Within HSE06 hybrid DFT, Cr on Ti's site in anatase TiO2 (I41/amd) (charge +1, spin 1/2, about Cs symmetry, nucleus: Ti with 6 O at 1.87 to 2.02 Å, 3.0 Å from the atom with the most spin, mean of 2 alike) (remark: not checked against measurements) is found to have a C_Q(⁴⁷Ti) of 10.9 MHz and a η_Q of 0.23. An Ag substitutional on Ti in antiferrodistortive strontium titanium oxide (charge -1, spin 1, about C1 symmetry, nucleus: Ti with 6 O at 1.88 to 2.05 Å, 3.93 Å from the atom with the most spin, mean of 2 alike) was studied in r2SCAN on HSE06 geometries (remark: not checked against measurements; some of the distortion may be the host's own), where its C_Q(⁴⁷Ti) equals -21.6 MHz.